First-principles data

We ran PBEsol on a neutral Sb vacancy (site 4 of 7) in InGa3Al3Sb7 (No. 1) (28 atoms per supercell) and found that its calculated gap between filled and empty levels is 0.000 eV.
When a Cr-for-Sn substitution in cubic BaSnO3 (on 1 of 8 sublattice sites) is calculated with B3PW91, the calculated gap between filled and empty levels is 2.493 eV, the net spin moment of the cell is 2 μB and the largest spin moment on one atom is 2.036 μB.
We ran DD-RSH-CAM on an In-for-W substitution in WO3 (No. 113) (on 1 of 8 sublattice sites) and found that its calculated gap between filled and empty levels is 2.284 eV, its net spin moment of the cell is 3 μB and its largest spin moment on one atom is 0.984 μB.
We ran r2SCAN+rVV10 on a Fe-for-In substitution (site 4 of 4) in In2BAs3 (No. 156) (on 1 of 16 sublattice sites) (remark: doubtful: the moment doesn't fit the electron count, so bands are partly filled on this k-mesh) and found that its calculated gap between filled and empty levels is 0.000 eV.
We ran HSE06 on ZrPdAs (P63/mmc) and found that its calculated gap between filled and empty levels is 0.037 eV.
We ran rVV10 on Cl substituting for Se in Pb4S3Se (Pmmm) (1 in 4) and found that its calculated gap between filled and empty levels is 0.000 eV and its calculated widest gap near the Fermi level is 0.201 eV.
When a Mg-for-In substitution (site 6 of 8) in ordered InAs0.5Sb0.5 (No. 8) (on 1 of 24 sublattice sites) is calculated with BEEF-vdW, the calculated gap between filled and empty levels is 0.000 eV.
We ran PBEsol on a Si-for-Ga substitution in chalcopyrite CuGaSe2 (on 1 of 8 sublattice sites) and found that its calculated gap between filled and empty levels is 0.000 eV.